DFT results

MnBi₂Te₄, V_Mn⁰ center in a sheet, under +0.8% of biaxial strain in its plane, 28-atom cell, from the pure elements | SevenNet-l3i5 (machine-learned potential) | formation energy E_f: 0.11 eV
B20 PtGa, Cd_Ga center, 1 in 16 | DFT-PBE (remark: doubtful) | D(E) averaged from about 0.4 eV below to about 0.4 eV above EF: 0.280 states/eV per atom
rhombohedral ordered LiTa₀.₅Nb₀.₅O₃ (112̄0) in R3̄, 7.8 Å film | DFT-PBE (remark: doubtful: the cell's symmetry or starting geometry may have kept it from a lower structure) | valence band maximum below the vacuum level: 6.91 eV
monoclinic AgPS₃ (110) in C2/m, 22.6 Å film | PBE+D3 (remark: doubtful: it includes the strain energy of another functional's geometry) | specific surface energy: 0.18 J m⁻²
tetragonal Co₂GaSn (110) in P4/mmm, 8.6 Å film | DFT-PBE | computed band gap Eg: 0.00 eV
tetragonal ordered Mg₀.₅Zn₀.₅Te in P4̄m2 | DFT-PBE | average ε∞: 7.072
rhombohedral ordered Ga₀.₂₅Al₀.₇₅As₀.₂₅Sb₀.₇₅ (112̄0) in R3m, 8.6 Å film | PET-OMat-S (machine-learned potential) | specific surface energy: 0.51 J m⁻²
monoclinic In₅GaTe₂Se₄ in Cm, two-dimensional structure, 2 layers | PET-OMat-S+D3(BJ) (machine-learned potential) | cleavage energy: 0.32 J m⁻²